DFT results

BiSbP2Te6 (Cm, monoclinic), biaxially strained by -4.5% in the (100) plane by HSE06+D3(BJ) (remark: doubtful) → calculated minimum direct band gap 0.478 eV
MgCu2TiO4 (I-4, tetragonal) by HSE → calculated minimum direct band gap 2.103 eV, direction-averaged hole mass m_h (harmonic mean) 3.339 m0
Ta3NbO10 (P1, triclinic), +3% [100] uniaxial strain, lateral dimensions fixed by HSE → calculated minimum direct band gap 4.513 eV
MgCd3Se4 (P2_1/m, monoclinic), at the lattice parameters of MgCd3S4 by r²SCAN → calculated minimum direct band gap 0.548 eV
Nb2MoO8 (Cmm2, orthorhombic), P = 5 GPa by HSE → calculated minimum direct band gap 2.952 eV, direction-averaged hole mass m_h (harmonic mean) 2.117 m0
CS2 (Cmce) by HSE06+D3 → calculated minimum direct band gap 4.265 eV, direction-averaged hole mass m_h (harmonic mean) 1.670 m0
fergusonite lutetium tantalate (C2/c, monoclinic), biaxially strained by -0.5% in the (001) plane by HSE → calculated minimum direct band gap 5.785 eV, direction-averaged hole mass m_h (harmonic mean) 1.712 m0, energy relative to the unstrained structure 0.554 meV atom⁻¹, direction-averaged in-plane stress σ_ip (positive for tension) -1.407 GPa
MgV2O2F8 (C2/m), -2% biaxial strain in the (001) plane by HSE06+D3 → calculated minimum direct band gap 5.487 eV, energy relative to the unstrained structure 3.661 meV atom⁻¹, direction-averaged in-plane stress σ_ip (positive for tension) -1.759 GPa
Pb3Zn4Te7 (Cm, monoclinic) by PBE0 → calculated minimum direct band gap 2.254 eV
InGa3Te2Se2 (Cm), -2% uniaxial strain along [010] by TASK → calculated minimum direct band gap 1.430 eV
Rb2ZnF2I2 (I4/mmm, tetragonal) by HSE → calculated minimum direct band gap 3.897 eV
YZrNO2 (I212121), at 8 GPa by DD-PBE0 → calculated minimum direct band gap 4.065 eV